Calculated properties

Task: estimate the HSE06 on r2SCAN geometries result for an O atom (bonded to 3 In and 1 Zn; 3.57 Å from the defect) at interstitial H (charge +1; as a hydroxyl; nearest metals In at 2.6 Å, In at 2.6 Å, In at 2.7 Å, Ga at 2.8 Å and Ga at 2.8 Å) in amorphous InGaZnO<sub>4</sub> with a low mass density of 5.53 g cm⁻³ (remark: such values missed their lab check; a learned potential made the glass; includes a lasting rearrangement of the glass).
Answer: oxygen-17 quadrupolar coupling C_Q -2.67 MHz

Q: What does transition-state theory on rev-vdW-DF2//r2SCAN+rVV10 give for the reaction Hf(NMe2)4 → C8H23HfN4* + H* (by C-H scission; Hf(NMe2)4 = tetrakis(dimethylamido)hafnium) at a full inhibitor layer of (diethylamino)trimethylsilane (bound by SiMe3(NEt2) → SiC7H18N* + ½ H2; 2.0 per nm²) on bare W(110) surface (10 Pa gas pressure, 1.48 nm² cell) (remark: not checked against measurements; an unconfirmed saddle; assumes that the H is carried off; its electronic state is in doubt; the inhibitors move aside, over an unknown barrier; with estimated vibrations)?
A: The log10(r<sub>net</sub> / s⁻¹) per site at 150 °C, competing reactions neglected is -15.2, the log10(r<sub>net</sub> / s⁻¹) per site at 250 °C, competing reactions neglected is -13.6 and the log10(r<sub>net</sub> / s⁻¹) per site at 350 °C, competing reactions neglected is -12.5.

Task: estimate the HSE06 result for O-deficient site (V_O) with 2 F added, close to the a-Al<sub>2</sub>O<sub>3</sub>/a-SiO<sub>2</sub> interface (within non-crystalline Al<sub>2</sub>O<sub>3</sub>, 0.6 Å from interface no. 1) (remark: one site in one model; shallow levels aren't counted).
Answer: stable charge q between the valence and conduction band edges of a-Al<sub>2</sub>O<sub>3</sub> 0.00 e

Q: What does PBEsol + non-self-consistent spin-orbit coupling on rescaled r2SCAN geometries give for an isolated [100] nanowire with a diameter of 1.15 nm, made of RhSi [P2<sub>1</sub>3] (38 atoms per unit cell, composition Rh<sub>19</sub>Si<sub>19</sub>, T = 300 K, transport along the wire axis) (remark: not checked against measurements)?
A: The ballistic conductance at E − E<sub>F</sub> = -0.2 eV is 3.84 G₀, the ballistic conductance at E − E<sub>F</sub> = -0.1 eV is 3.70 G₀, the ballistic conductance at E − E<sub>F</sub> = +0.1 eV is 3.36 G₀ and the ballistic conductance at E − E<sub>F</sub> = +0.2 eV is 3.79 G₀.

Q: What does r2SCAN+rVV10//rev-vdW-DF2 give for the reaction MoHCp2* → MoH(Cp)* + (Cp)* on Si-terminated hexagonal MoSi2(10-11) (remark: the same calculation in rev-vdW-DF2 missed its lab check; the surface itself rearranges; a stray imaginary mode, so a lower structure may lie near; no saddle was found on the path)?
A: The forward barrier on the proposed reaction coordinate, measured from the adsorbed reactant is 0.18 eV.

Q: What does LDA on r2SCAN+rVV10 geometries give for a freestanding anatase (I41/amd) TiO<sub>2</sub> (100) slab with 8 cation layers (2 by 1 cell, each surface having taken up 7 HF for every 72 Å²) (remark: not checked against measurements)?
A: The γ<sub>surf</sub> (mean of both faces, relative to the crystal and free HF at 0 K) is -1.3 J/m^2 and the reaction energy per HF taken up by the bare film (negative if exothermic) is -1.391 eV.

Q: What does rev-vdW-DF2 give for the reaction AlCpCl* → Al(Cp)* + Cl* on Al-terminated Al3Ti(110)?
A: The Al-Cl bond length in the transition state (breaking bond) is 3.61 Å, the abs(ν<sub>imag</sub>) at the TS, rigid slab is 22 cm-1, the net Bader charge of the adsorbate at the transition state is -0.77 e and the ZPE correction to E<sub>a</sub>,fwd is 0.01 eV.

Task: estimate the ωB97M-V//ωB97X-D3(BJ) result for the gas-phase dissociation In(SiMe3)Cl2⁺ → In(SiMe3)Cl⁺ (rearranged) + Cl (remark: not checked against measurements).
Answer: 0 K dissociation energy 0.22 eV

Task: estimate the r2SCAN result for CaF<sub>2</sub> [Fm-3m] (CaF2 prototype, tensile axis ∥ [111], all other σ<sub>ij</sub> = 0).
Answer: ρv² of the slowest elastic wave at 7.5% elongation 23.1 GPa and ρv² of the slowest elastic wave at 10% elongation 16.9 GPa

Task: estimate the r2SCAN+rVV10 result for a rock-salt MgO supercell with 2 of its 16 Mg atoms replaced by Be ((111) thin film with +1% in-plane biaxial strain, single quasirandom configuration, P1 space group) (remark: not checked against measurements).
Answer: E(strained) − E(stress-free) 4.0 meV per formula unit and ⟨σ<sub>∥</sub>⟩ (tension positive) 3.5 GPa

Q: What does ωB97M-V/SMD//B3LYP-D4 give for the first transition state in the aqueous cleavage of the Si-N bond of Si(OH)2-NH in the ring Si(OH)2NH(SiH2NH)3 (a cluster model of silicon nitride) by HF with H3O⁺ (3 further explicit waters, etchant at 1 mol/L, its parts already together, associative path; at this point: Si-F forms and H transfer)?
A: The WBI(Si–N_leaving) is 0.52, the q<sub>IAO</sub>(central Si) is 1.85 e, the leaving-nitrogen IAO charge is -0.95 e and the Si-F Wiberg bond order (forming bond) is 0.15.

Task: estimate the transition-state theory on r2SCAN+rVV10 result for bis(2,4-dimethylpentadienyl)ruthenium adsorbed on Si(100)-(2×1):H with one H per dimer atom (surface cell area 1.18 nm²) (remark: not checked against measurements; crowded by its periodic images).
Answer: Arrhenius E<sub>a</sub> for molecular desorption at 250 °C 0.47 eV, log₁₀ of the Arrhenius prefactor for desorption of the intact molecule, in s⁻¹, at 250 °C 17.4, common logarithm of k<sub>des</sub> in s⁻¹ for the molecularly adsorbed species leaving intact at 150 °C 11.8 and common logarithm of k<sub>des</sub> in s⁻¹ for the molecularly adsorbed species leaving intact at 250 °C 12.9

Q: What does PBE0-D3(BJ)/SMD//B3LYP-D4 give for the breaking in water of the gallium–oxygen bond of Ga(OH)<sub>2</sub>(H<sub>2</sub>O)-OGa(OH)<sub>2</sub>(H<sub>2</sub>O), a cluster mimicking Ga<sub>2</sub>O<sub>3</sub>, by NH<sub>2</sub>OH binding through its own oxygen (3 extra explicit H2O, [etchant] = 1 M, incoming ligand coordinates to the metal first) (remark: this method missed its lab check; includes the metal's uptake of water; the metal may hold too few waters; forms with a further bridge, which can be much lower, were left out)?
A: The relative free energy of the product complex (PC) at 25 °C, with the sum of the isolated reactants set to zero is -4.3 kJ/mol.

Q: What does r2SCAN+rVV10 give for HfO<sub>2</sub> (polar orthorhombic Pca2₁) doped with Sr on 3.12% of the cation sublattice and charge-balanced by vacancies on 1.56% of O sites ((111) film, in-plane biaxial strain -1%, a single quasi-random Hf<sub>31</sub>SrO<sub>63</sub> configuration, best (lowest) unconstrained path found for reversing P in 32 f.u.)?
A: The V<sub>TS</sub> per cation is 33.31 Å3 and the calculated bandgap energy (at the transition state) is 4.3 eV.

Task: estimate the RPBE result for a Ti–vacancy defect pair (TiAg–VAg) in face-centered cubic Ag (in the lowest-energy configuration along its migration path).
Answer: site-projected magnetic moment at the solute, μ<sub>solute</sub> 1.3 μ_B and ΔM<sub>tot</sub> (defective minus pristine cell) 2.1 μ_B

Task: estimate the r2SCAN result for Cl at the Σ3 (112)[1-10] symmetric tilt grain boundary in fcc Ir (substituting for Ir 1.1 Å from the boundary plane, one solute atom per 0.72 nm²) (remark: this method missed its lab check).
Answer: segregation energy ΔE<sub>seg</sub> from a bulk Ir substitutional site (negative if bound) -0.86 eV

Q: What does PBEsol (partly with r2SCAN force constants) + T-matrix and Boltzmann transport give for interstitial B in beta-Si3N4 [P63/m] (charge +1, no free-carrier scattering, 1e20 defects/cm³, averaged over directions) (remark: the same calculation in r2SCAN missed its lab check on dopants that give free carriers; the defect's scattering is probably a little low; this method makes the pure crystal's conductivity far too high)?
A: The lattice thermal conductivity κ<sub>L</sub> at 200 K is 122 W/(m K), the lattice thermal conductivity κ<sub>L</sub> at 400 K is 65.9 W/(m K) and the lattice thermal conductivity κ<sub>L</sub> at 600 K is 45.9 W/(m K).

Q: What does PBEsol ΔSCF on r2SCAN+rVV10 geometries give for a C atom (in C10H9Ru; bonded to 2 C and Ru, and to Ru of the surface) of reacted RuCp2 (split into C10H9Ru (on Ru) and H (on Ru)) on pristine Ru(0001) (adsorbed at an areal density of 0.99/nm²) (remark: its lab check passed, but had no case like this; other products may be lower)?
A: The C 1s core-level binding energy relative to E<sub>F</sub> (calibrated against one experimental peak) is 284.42 eV.

Q: What does transition-state theory on r2SCAN-D4//PBE0-D3(BJ) give for the gas-phase reaction B(OtBu)3 + H2S → B(OtBu)2(SH) + tBuOH (remark: not checked against measurements; the barrier from the reactants' complex may be much higher)?
A: The log10(k′/s⁻¹), with k′ the pseudo-first-order rate constant at 100 Pa co-reactant and 200 °C is -9.6, the log10(k′/s⁻¹), with k′ the pseudo-first-order rate constant at 100 Pa co-reactant and 300 °C is -7.6 and the log10(k′/s⁻¹), with k′ the pseudo-first-order rate constant at 100 Pa co-reactant and 400 °C is -6.1.

Task: estimate the r2SCAN + T-matrix and Boltzmann transport result for interstitial Zn (Zn<sub>i</sub>) in 3C-SiC [F-43m] (q = +2, defect density 1×10²⁰ cm⁻³, RTA at 300 K, without phonon-carrier scattering) (remark: this method missed its lab check on dopants that give free carriers; the defect's scattering is probably a little low; may not be converged in the phonon mesh).
Answer: phonon frequency at 50% cumulative lattice thermal conductivity 2.0 THz and phonon mean free path Λ corresponding to a normalized cumulative thermal conductivity of 50% 2700 nm

Task: estimate the rev-vdW-DF2 result for the reaction MoO2(HBr)(NH2)* → MoO2(NH2)* + HBr* on Mo/N-terminated β-Mo2N(001) (remark: this method missed its lab check; only an estimate, as no saddle converged; further bonds break past the saddle).
Answer: energy barrier for the surface reaction from the adsorbed initial state 0.17 eV

Q: What does r2SCAN with HSE06 band edges give for a Ta-on-Be substitution (TaBe) in wurtzite BeO (at the chemical-potential limit giving the lowest formation energy, Δμ(Ta) = 0 eV, Δμ(Be) = -1.59 eV (elemental references)) (remark: not converged with the cell's size; not checked against measurements)?
A: The formation energy E<sub>f</sub> of the defect with charge +1 for a Fermi level at the top of the valence band is 1.58 eV, the formation energy E<sub>f</sub> of the defect with charge 0 for a Fermi level at the top of the valence band is 8.41 eV, the formation energy E<sub>f</sub> of the defect with charge -1 for a Fermi level at the top of the valence band is 15.98 eV, the formation energy E<sub>f</sub> of the defect with charge -2 for a Fermi level at the top of the valence band is 24.23 eV and the energy of defect formation with the Fermi level at the gap centre is 6.37 eV.

Q: What does ωB97M-V/SMD//B3LYP-D4 give for Al–Sb bond cleavage in Al(OH)<sub>2</sub>(H<sub>2</sub>O)-SbH<sub>2</sub> (a cluster model of AlSb) by OH⁻ in aqueous solution (3 additional explicit water molecules, 1 M etchant, hydrolysis) (remark: this method missed its lab check; the metal has fewer neighbors than in many solids, so may react far more easily than its film; the metal may hold too few waters; ωB97M-V's barriers on metals are below measured ones)?
A: The ΔG‡ at 25 °C (maximum rise in G from the reactants or any prior minimum) is 10.7 kJ/mol and the log10(k<sub>Eyring</sub>/s⁻¹) per bond at 25 °C with 1 mol/L etchant is 10.9.

Task: estimate the RPBE//rev-vdW-DF2 result for H loss from Si<sub>2</sub>H<sub>6</sub>* to give SiH<sub>3</sub>SiH<sub>2</sub>* and H* on the Si-terminated (111) facet of C54-type TiSi<sub>2</sub> already carrying 8.8 Si adatoms per nm² (supercell area of 1.36 nm²).
Answer: transition-state energy relative to the separately adsorbed products 1.49 eV and E<sub>a</sub>,app (from the gas-phase reactant) 1.17 eV

Task: estimate the rev-vdW-DF2 result for surface-bound CH<sub>2</sub>CHCCH on PtSi (011) in the b < a < c axis setting, Si-terminated (remark: this method missed its lab check).
Answer: adsorption energy, with more negative values meaning stronger binding -2.86 eV and formation energy relative to CH<sub>4</sub>(g) and H<sub>2</sub>(g) 4.04 eV

Task: estimate the PBE0-D3(BJ)/SMD//B3LYP-D4 result for the aqueous cleavage of the Si-Si bond of SiF-Si under the dimer of a nine-atom cage cut from Si(100) and capped with H (a cluster model of silicon) by F⁻ (extra explicit waters: 3, etchant: 1 M, mechanism: associative) (remark: this method missed its lab check; rough, as its top isn't a saddle).
Answer: ΔG‡ at 25 °C (maximum rise in G from the reactants or any prior minimum) 78.4 kJ/mol and log10(k<sub>Eyring</sub>/s⁻¹) per bond at 25 °C with 1 mol/L etchant -0.9

Q: What does r2SCAN give for an O atom (neighbours Ga at 1.81 Å (which has 4 O), Ga at 1.84 Å (4 O), Zn at 2.12 Å (5 O); 2.68 Å from the defect) at an O vacancy holding one H (charge +1; as H on metal; the missing O was bonded to 3 Ga; nearest metals Ga at 2.0 Å, Ga at 2.4 Å, Ga at 2.5 Å, Ga at 3.1 Å and Zn at 3.5 Å) in amorphous GaZnO_x (Ga/Zn = 5/1) (remark: not checked against measurements; a learned potential made the glass; without the cell's charged background, about 0.2 eV higher per unit of positive charge; with the core hole its sign may differ)?
A: The initial-state chemical shift of the O 1s binding energy from its mean in the defect-free film is -0.07 eV and the O 1s binding energy shift without final-state effects, relative to the same atom in the absence of the defect is -0.36 eV.

Task: estimate the scalar-relativistic r2SCAN result for an isolated pair of neutral Li and Mn atoms (lowest electronic state found, relative to the separate atoms) (remark: not checked against measurements).
Answer: interatomic potential energy U(r) at r = 0.07 Å 9427.5 eV, interatomic potential energy U(r) at r = 0.1 Å 5561.5 eV, interatomic potential energy U(r) at r = 0.125 Å 3913.2 eV, interatomic potential energy U(r) at r = 0.15 Å 2892.6 eV, interatomic potential energy U(r) at r = 0.2 Å 1714.6 eV and interatomic potential energy U(r) at r = 0.25 Å 1076.7 eV

Task: estimate the r2SCAN result for the metal atom (of those within 4 Å) whose 1s level changes most at interstitial H (charge +1) in amorphous In-Ga-Zn oxide (In:Ga:Zn = 1:3:6) (remark: such values missed their lab check; a learned potential made the glass; some sites aren't minima in HSE06; some sites include a lasting rearrangement of the glass).
Answer: site-averaged magnitude of the ⁶⁷Zn NMR quadrupolar coupling C_Q (10 such Zn sites) 31.2 MHz, minimum magnitude of the ⁶⁷Zn quadrupolar coupling constant C_Q over 10 sites where that atom is Zn 2.5 MHz, largest absolute ⁶⁷Zn quadrupole coupling constant C_Q among 10 sites occupied by Zn 55.1 MHz, standard deviation (1σ) of the magnitude of the ⁶⁷Zn quadrupolar coupling constant C_Q over 10 Zn sites 18.2 MHz, size of the quadrupole coupling C_Q of ⁶⁷Zn (mean over the 3 sites where it's bonded to 3 O) 54.3 MHz and size of the quadrupole coupling C_Q of ⁶⁷Zn (mean over the 5 sites where it's bonded to 4 O) 25.8 MHz

Q: What does optB88-vdW//rev-vdW-DF2 give for NCCN_ads on rhodium (211) (remark: the same calculation in rev-vdW-DF2 missed its lab check)?
A: The formation energy (gas-phase references: NH<sub>3</sub>, CH<sub>4</sub>, H<sub>2</sub>) is 4.27 eV.

Q: What does scalar-relativistic CCSD(T) give for an isolated system of one neutral magnesium atom and one neutral lanthanum atom (spin treatment: unrestricted, state: lowest found) (remark: unlike r2SCAN's)?
A: The difference between the numbers of majority- and minority-spin electrons at 0.7 Å is 3, the difference between the numbers of majority- and minority-spin electrons at 1.1 Å is 3, the difference between the numbers of majority- and minority-spin electrons at 1.2 Å is 3, the difference between the numbers of majority- and minority-spin electrons at 1.5 Å is 1 and the difference between the numbers of majority- and minority-spin electrons at 1.6 Å is 1.

Task: estimate the r2SCAN+rVV10 result for wurtzite AlN with Be on 6.25% of the cation sites and compensating vacancies on 2.08% of the N sites (stress-free, one quasi-random Al45Be3N47 cell).
Answer: effective coordination number around Al 3.9, mean bond distance of Al to its bonded neighbours 1.883 Å, effective coordination number around Be 3.5, mean bond distance of Be to its bonded neighbours 1.773 Å, effective coordination number around N 4.0 and mean bond distance of N to its bonded neighbours 1.876 Å